First-principles data

formula; symmetry; functional; result
YSb₃Se₆; No. 11; r2SCAN+rVV10; "density 5.56 g/cm³; energy above competing phases 12 meV/atom; cohesive energy 3.65 eV/atom"
Hg4CdTeSe4; I-4m2; DFT-HSE06; computed band gap 0.00 eV